Calculated properties

Task: estimate the DFT (r2SCAN) result for Al segregated to the coincidence interface between Cu(001) and TiN(001) (Cu replaced by a solute atom 0.9 Å from the interface, coverage one solute per 0.83 nm², 13 and 9 surface cells matched, relative rotation 33.7°, TiN strained 1.5% and 1.5%) (remark: not checked against measurements; an idealized interface, with no sites tried inside the TiN).
Answer: segregation energy from a substitutional site in bulk Cu (negative if bound) -0.15 eV

Task: estimate the DFT (r2SCAN) result for ruthenium interstitial in amorphous GeSe2 (charge +3 e, most stable site in each amorphous cell, cell-averaged) (remark: this method missed its lab check; a learned potential made the glass; the guest binds to a flaw of the glass in some cells; charge or spin leaves the guest in some cells).
Answer: distance from Ru to its nearest atom 2.38 Å

Task: estimate the LDA on r2SCAN+rVV10 geometries result for a shorted capacitor of polar (Pca21) Hf0.5Zr0.5O2 (001) between Nb-ended NbN(111) electrodes (8 cation planes thick, ordered alloy, rock-salt NbN strained to fit the film, abrupt single-domain model, polarization counted from cubic fluorite) (remark: the same calculation in r2SCAN+rVV10 missed its lab check; an electrode reconstructed; a band edge may be pinned at the Fermi level; includes any change in the interface's bonding).
Answer: change in the electron barrier on polarization switching (pointing away from the electrode minus toward it) 0.47 eV

Q: What does RPBE-D3//r2SCAN+rVV10 give for MoO2Cl2 on a Ge(100)-(2×1) slab whose dimer atoms each carry one H (coverage 0.78 per nm², reacted: its Mo on 1 Ge, 1 of its O on 1 Ge, inserted into a surface bond, and in the surface 1 Ge-Ge bond opened) (remark: not checked against measurements; other products may be lower)?
A: The reactive adsorption energy from the gas (negative if exothermic) is -0.36 eV.

Task: estimate the ωB97M-V//ωB97X-D3(BJ) result for the gas-phase dissociative ionization e⁻ + Mo(CO)(NH3) → Mo(CO)⁺ + NH3 + 2 e⁻ (remark: not checked against measurements).
Answer: thermochemical threshold energy at 0 K 7.24 eV

Q: What does DFT (PBEsol) give for LaNi2Si2 in I4/mmm, no. 139 (r2SCAN-relaxed structure)?
A: The ballistic conductance per area (across the (001) plane) is 0.657 ×10¹⁵ S/m², the ballistic conductance per area (across the (100) plane) is 0.632 ×10¹⁵ S/m², the ballistic conductance per area (across the (110) plane) is 0.603 ×10¹⁵ S/m², the ballistic conductance per area (across the (101) plane) is 0.672 ×10¹⁵ S/m² and the ballistic conductance per area (across the (111) plane) is 0.633 ×10¹⁵ S/m².

Q: What does ωB97M-V//ωB97X-D3(BJ) give for gaseous WOBr2 (name: dibromooxotungsten)?
A: The W 5d share of the extra electron's orbital in the relaxed anion is 68 %, the W 6s share of the extra electron's orbital in the relaxed anion is 29 % and the root-mean-square radius of the extra electron's orbital in the relaxed anion is 1.6 Å.

Task: estimate the r2SCAN on HSE06 geometries result for the (N(Si)–Pt(Si)) defect complex in Si (charge 0, spin 1/2, about C1 symmetry, nucleus: Si with 4 Si at 2.35 to 2.37 Å, 5.96 Å from the atom with the most spin) (remark: this charge is never the stable one).
Answer: net spin on the atom (in its Voronoi cell) 0.027 electrons

Q: What does ωB97M-V/C-PCM//B3LYP-D4 give for the Si–Cl bond-breaking reaction of Si(OH)3-Cl with HF in water (3 additional explicit water molecules, 1 M etchant, direct pathway without adduct formation) (remark: this method missed its lab check)?
A: The Gibbs energy barrier at 25 °C (largest rise from the reactants or any minimum reached first) is 50.7 kJ/mol and the log10 of the Eyring rate per bond in s⁻¹ (25 °C, 1 mol/L of etchant) is 3.9.

Q: What does TASK give for an N vacancy close to the Si3N4/Al0.25Ga0.75N interface for the two polar orientations of Al0.25Ga0.75N (3.3 Å into Al0.25Ga0.75N from interface 2, N-face Al0.25Ga0.75N (000-1) / Si3N4, mixed 1 Al, 3 Ga coordination) (remark: one site in one model; the same calculation in HSE06 missed its lab check)?
A: The effective correlation energy U (charge +1) is 2.61 eV and the effective correlation energy U (charge 0) is -0.49 eV.

Task: estimate the DLPNO-CCSD(T)/CBS//B3LYP-D4 plus ωB97M-V/SMD solvation result for the aqueous reaction with reactants HCl and Zr(OH)3(NH2) and products NH3 and ZrCl(OH)3 (undissociated solutes at 1 mol L⁻¹ in pure water, no explicit solvent molecules) (remark: checked against only a few measurements).
Answer: Gibbs energy of reaction at 25 °C -89.4 kJ/mol

Task: estimate the LAK on r2SCAN geometries result for an O atom (bonded to 2 Ga and 2 Zn; 2.69 Å from the defect) at interstitial H (charge -1; as H on metal; nearest metals Ga at 1.6 Å, In at 2.5 Å, In at 2.8 Å, In at 3.1 Å and Ga at 3.2 Å) in InGaZnO4 (amorphous) (remark: such values missed their lab check; a learned potential made the glass; usually not the lowest form at this charge).
Answer: quadrupole coupling C_Q of ¹⁷O 3.65 MHz

Q: What does PBEsol ΔSCF on r2SCAN+rVV10 geometries give for a surface Hf atom (bonded to 5 F and O; 1.8 Å below the surface's top heavy atom) of amorphous HfO2 surface at a coverage of 6.7 F atoms per nm² (remark: its lab check passed, but had no case like this; one small patch, and a learned potential made the glass; the surface is metastable, as it has a lower form; less sure for a transition metal in a compound)?
A: The core-level Hf 4f7/2 binding-energy shift (relative to the substrate's own line) is 1.46 eV.

Q: What does r2SCAN-D4/SMD//B3LYP-D4 give for the aqueous cleavage of the Si-H bond of Si(SiH3)(NH2)(OH)-H (a cluster model of silicon with nitrogen) by HF (3 extra explicit H2O, [etchant] = 1 M, associative pathway) (remark: this method missed its lab check; probably overstates the barrier, as another protonated group would leave first)?
A: The Gibbs energy barrier at 25 °C (largest rise from the reactants or any minimum reached first, even off the path) is 86.1 kJ/mol and the log10 of the Eyring rate per bond in s⁻¹ (25 °C, 1 mol/L of etchant) is -2.3.

Task: estimate the optB88-vdW//rev-vdW-DF2 result for an adlayer of CN on Ru/Si-terminated CsCl-type RuSi(110) (0.97 nm² cell) (remark: not checked against measurements; the surface itself rearranges; lies above a mixture of thinner and denser layers in rev-vdW-DF2).
Answer: mean formation energy per adsorbate (7.2 per nm², against CH4(g), NH3(g) and H2(g)) 2.70 eV, mean formation energy per adsorbate (9.3 per nm², against CH4(g), NH3(g) and H2(g)) 2.89 eV and mean formation energy per adsorbate (10.3 per nm², against CH4(g), NH3(g) and H2(g)) 3.02 eV

Task: estimate the DFT (PBEsol) result for wurtzite AlN with Zn on 16.7% of the cation sites and Zr on 16.7% of the cation sites ((0001) film at -1% biaxial strain, one quasi-random Al32Zn8Zr8N48 cell) (remark: not checked against measurements).
Answer: static permittivity perpendicular to c (at fixed strain) 10.61 and static permittivity along c (at fixed strain) 14.37

Task: estimate the vdW-DF2 result for H2O on the 0.5 ML threefold-O (2×1) precovered Mo(110) surface (molecularly adsorbed at 0.89 per nm²) (remark: not checked against measurements).
Answer: adsorption energy (negative if bound) -0.55 eV

Q: What does r2SCAN-D4/SMD//B3LYP-D4 give for the reaction of Si(OH)3-NHSi(OH)3 (SiN cluster model) with liquid water to break the Si-N bond (associative mechanism in pure water, 3 extra explicit H2O, alternative to the lowest-energy path found) (remark: this method missed its lab check; ωB97M-V's Si-N barriers are far below those from measured etch rates)?
A: The Gibbs energy barrier at 25 °C (largest rise from the reactants or any minimum reached first) is 55.9 kJ/mol.

Q: What does HSE06 on r2SCAN geometries give for niobium-doped In2O3 (Ia-3) with [Nb_In] = 1.9×10²¹ cm⁻³ (6.25% of that sublattice) (uncharged dopants in a regular array, each next to 6 oxygen atoms, r2SCAN lattice as before doping, point symmetry 2 at the dopant, SOC ignored) (remark: not checked against measurements; another form is close in energy, and other methods may prefer it)?
A: The Fermi level above the conduction band edge (undoped host with as many electrons in rigid bands) is 1.708 eV and the density of states at the Fermi level (undoped host with as many electrons in rigid bands) is 2.3e+21 per eV per cm³.

Q: What does optB88-vdW//rev-vdW-DF2 give for the elementary step Al(CH3)3F* → Al(CH3)3* + F* at the Al/Ir-terminated (110) surface of IrAl (remark: this method puts whole depositions too far uphill; a bond is so stretched that an adsorbate may be little more than its pieces)?
A: The reaction energy (each species adsorbed separately) is 0.63 eV.

Task: estimate the DFT (LDA) result for anatase TiO2 co-doped with 4 Sc and 4 Ta on Ti sites per 8 formula units (lowest in energy of the arrangements tried, cell shape and volume relaxed) (remark: the same calculation in r2SCAN+rVV10 missed its lab check; these methods wrongly put other TiO2 phases below rutile).
Answer: energy relative to the rutile phase 5.9 meV per formula unit

Q: What does rev-vdW-DF2//r2SCAN+rVV10 give for tricarbonyl(2,3-dimethylbutadiene)ruthenium adsorbed on a full inhibitor layer of butanethiol (bound by BuSH → C4H9S* + ½ H2; 5.7 per nm²) on bare (0001) face of ruthenium (1.57 nm² of surface per supercell) (remark: not checked against measurements)?
A: The molecular adsorption energy (negative if bound) is -0.39 eV.

Task: estimate the hybrid DFT (HSE06) result for a W(i) center in LiNbO3-type LiTaO3 (remark: the guest may have taken a host atom's site).
Answer: distance from the W atom to its nearest neighbour, O (charge +6) 1.83 Å, distance from the W atom to its nearest neighbour, O (charge +5) 1.84 Å, distance from the W atom to its nearest neighbour, O (charge +4) 1.96 Å, distance from the W atom to its nearest neighbour, O (charge +3) 2.08 Å and distance from the W atom to its nearest neighbour, O (charge +2) 2.11 Å

Task: estimate the RPBE on rescaled rev-vdW-DF2 geometries result for substitutional W at the Co site 0.1 Å below the Co/Si-terminated CoSi(100) surface (remark: the same calculation in rev-vdW-DF2 missed its lab check on pure metals; the clean slab may be magnetic).
Answer: substitution energy (W taken from solid W, Co returned to ferromagnetic solid Co) 2.06 eV

Q: What does DFT (r2SCAN) give for a Zn atom (bonded to 4 O; 3.05 Å from the defect) at an O vacancy holding one H (charge +1; as H on metal; the missing O was bonded to 3 In; nearest metals In at 2.1 Å, In at 2.3 Å, In at 2.4 Å, In at 2.9 Å and Zn at 3.2 Å) in amorphous In-Ga-Zn oxide (In:Ga:Zn = 10:1:1) (remark: not checked against measurements; a learned potential made the glass; without the cell's charged background, about 0.2 eV higher per unit of positive charge; with the core hole its sign may differ)?
A: The initial-state Zn 1s binding-energy shift (relative to its element's mean in the defect-free film) is -0.11 eV and the initial-state Zn 1s binding-energy shift (relative to the same atom without the defect) is 0.06 eV.

Task: estimate the LC-ωPBE-D3(BJ)/SMD//B3LYP-D4 result for the aqueous oxidation of the Si-Si bond of SiH(OSiH3)(SiH3)-SiH3 (a cluster model of silicon's native oxide) by H2O2 (microsolvated by 3 additional H2O, c(etchant) = 1 mol/L, oxidation in multiple steps) (remark: this method missed its lab check).
Answer: Gibbs energy barrier at 25 °C (largest rise from the reactants or any minimum reached first) 103.3 kJ/mol and log10 of the Eyring rate per bond in s⁻¹ (25 °C, 1 mol/L of etchant) -5.3

Q: What does r2SCAN+rVV10 give for wurtzite-type AlN with scandium substituted on 8.33% of the cation sites (film orientation (0001), +2% biaxial strain, single quasi-random Al44Sc4N48 supercell, mono-domain) (remark: not checked against measurements)?
A: The piezoelectric constant d33,f of a clamped film (along its normal) is 8.12 pm/V.

Task: estimate the HISS result for one F atom replacing one O atom in a-In2O3 (O site, host d(O–In) = 2.05, 2.11, 2.20, 2.23 Å, EF = E_CBM, μ = ½E(F2) and ½E(O2)) (remark: a learned potential made the glass; not checked against measurements; one site in one model).
Answer: formation energy (charge +1) -1.16 eV

Q: What does r2SCAN ΔSCF on r2SCAN+rVV10 geometries give for TiO2(001) (anatase, clean surface) (remark: the real surface's full reconstruction is left out)?
A: The core-level O 1s binding energy (interior line, about 4 Å deep, from the vacuum level, calibrated to one measured line) is 535.11 eV.

Q: What does DFT (r2SCAN) give for BaTiO3 in P4mm (tetragonal perovskite structure, in tension along [110], other stresses relaxed) (remark: in r2SCAN the structure is unstable, or nearly so, even before it's strained)?
A: The true tensile stress (at 30% tensile strain) is 47.0 GPa, the true tensile stress (at 32.5% tensile strain) is 48.5 GPa, the true tensile stress (at 35% tensile strain) is 49.6 GPa, the true tensile stress (at 37.5% tensile strain) is 50.5 GPa, the true tensile stress (at 40% tensile strain) is 51.2 GPa and the true tensile stress (at 42.5% tensile strain) is 51.5 GPa.

Task: estimate the rev-vdW-DF2 result for Si3H8 adsorbed on Si-terminated TaSi2(10-12) precovered with 9.2 Cl per nm² (1.53 nm² cell) (remark: the surface itself rearranges; it may split as it lands; may include a further rebuilding of the surface; the layer is metastable).
Answer: net Bader charge on the adsorbate 0.02 e, work function change on adsorption 0.01 eV and highest harmonic wavenumber of the adsorbate 2162 cm-1

Task: estimate the DFT (PBEsol) result for W3Ni2N in P4_132, no. 213 (r2SCAN-relaxed structure).
Answer: product ρλ of resistivity and mean free path (constant mean free path) 35.9 ×10⁻¹⁶ Ω m²